Calculated properties

Calculations on ZnN6 (space group C2) with PBEsol yield a static dielectric constant of 5.1.